cubic platinum dialuminide (PtAl2) (Fm-3m), vacancy-assisted Sb migration, on the Al sublattice, in a pair with one Al vacancy by PBEsol on r²SCAN geometries (remark: not checked against measurements) => binding energy of the solute–vacancy pair (positive values mean binding) 0.36 eV
tetragonal Ru-Al compound Ru2Al3 (I4/mmm), vacancy-assisted Ga migration, on the Ru sublattice, in a pair with one Ru vacancy by PBEsol on r²SCAN geometries (remark: not checked against measurements) => binding energy of the solute–vacancy pair (positive values mean binding) 0.44 eV
cubic cobalt disilicide (CoSi2) (Fm-3m), vacancy-assisted Ni migration, from substitutional Ni on the Si sublattice plus an Si vacancy, the most stable pair having Ni on an Co site by r²SCAN (remark: not checked against measurements; the host rearranges differently round the pair and the lone vacancy) => binding energy of the solute–vacancy pair (positive values mean binding) 0.46 eV
IrAl (Pm-3m), Ni migration by the vacancy mechanism, on Ir's site, paired with a vacancy of Ir by r²SCAN (remark: not checked against measurements; the ideal crystal is unstable in this method; may not be converged with the cell's size) => binding energy of the solute–vacancy pair (positive values mean binding) -0.17 eV
V2N (P-31m), Ta migration by the vacancy mechanism, on V's site, paired with a vacancy of V by RPBE on r²SCAN geometries (remark: not checked against measurements) => binding energy of the solute–vacancy pair (positive values mean binding) 0.19 eV
cubic gold dialuminide (AuAl2) (Fm-3m), vacancy-assisted Cu migration, on the Al sublattice, in a pair with one Al vacancy by PBEsol on r²SCAN geometries (remark: not checked against measurements) => binding energy of the solute–vacancy pair (positive values mean binding) 0.05 eV
tetragonal Nb4N3 (niobium nitride) (I4/mmm), vacancy-assisted Os migration, on the Nb sublattice, in a pair with one Nb vacancy by RPBE on r²SCAN geometries (remark: not checked against measurements) => binding energy of the solute–vacancy pair (positive values mean binding) 0.22 eV
Ni2Al3 (P-3m1), Ti migration by the vacancy mechanism, on Ni's site, paired with a vacancy of Ni by RPBE on r²SCAN geometries (remark: not checked against measurements) => binding energy of the solute–vacancy pair (positive values mean binding) 1.20 eV
hexagonal hafnium diboride (HfB2) (P6/mmm), vacancy-assisted Ta migration, on the Hf sublattice, in a pair with one Hf vacancy by PBEsol on r²SCAN geometries (remark: not checked against measurements; may not be converged with the cell's size) => binding energy of the solute–vacancy pair (positive values mean binding) 0.36 eV
cubic ruthenium monosilicide (RuSi) (Pm-3m), vacancy-assisted Cd migration, on the Si sublattice, in a pair with one Si vacancy by optB86b-vdW on r²SCAN geometries (remark: not checked against measurements; may not be converged with the cell's size) => binding energy of the solute–vacancy pair (positive values mean binding) -0.10 eV
orthorhombic titanium monosilicide (TiSi) (Pnma), vacancy-assisted Pd migration, on the Ti site, paired with a V_Ti, axes b < c < a by optB86b-vdW on r²SCAN geometries (remark: not checked against measurements) => binding energy of the solute–vacancy pair (positive values mean binding) 0.41 eV
TiSi2 (Fddd), Cd migration by the vacancy mechanism, on Si's site, paired with a vacancy of Si, axes a < b < c by optB86b-vdW on r²SCAN geometries (remark: not checked against measurements) => binding energy of the solute–vacancy pair (positive values mean binding) 0.53 eV